PBE+D3(BJ) run on Zn2PI (R3m, No. 160), 2D slab, 3-layer finished: cleaving energy = 0.34 J m⁻²
PBE+D3(BJ) run on LaZrBr2 (R3m), sheet, 1 layer finished: cleaving energy = 0.33 J m⁻²
r2SCAN+rVV10 run on MoPI (P63mc, No. 186), 2D slab, thickness 1 layer finished: cleaving energy = 0.85 J m⁻²
DFT (LDA) run on InGaSeTe (R3m, No. 160), 2D slab, 2-layer finished: cleaving energy = 0.18 J m⁻²
PBE+D3(BJ) run on TaMoSe4 (tantalum molybdenum selenide) (Pmmn, No. 59), 2D slab, thickness 1 layer finished: cleaving energy = 0.59 J m⁻²
PBE+D3(BJ) run on Sn3ZnO4 (Pmm2), sheet, 1 layer finished: cleaving energy = 0.40 J m⁻²
r2SCAN+D3(BJ) run on CdI2-type TiTe2, 2D slab, 3-layer finished: cleaving energy = 0.45 J m⁻²
PBE+D3(BJ) run on α-SnO (P4/nmm), sheet, 3 layers finished: cleaving energy = 0.58 J m⁻²
SevenNet-0+D3(BJ) (machine-learned potential) run on CaH2O2 (P-3m1, No. 164), 2D slab, thickness 1 layer finished: cleaving energy = 0.48 J m⁻²
PBE+D3(BJ) run on WMoSe4 (tungsten molybdenum selenide) (Pmma, No. 51), 2D slab, thickness 1 layer finished: cleaving energy = 0.57 J m⁻²
PBE+D3(BJ) run on SnZnSe2 (tin zinc selenide) (R3m, No. 160), 2D slab, thickness 1 layer finished: cleaving energy = 0.36 J m⁻²
DFT (LDA) run on NbS2 (R-3m), sheet, 3 layers finished: cleaving energy = 0.25 J m⁻²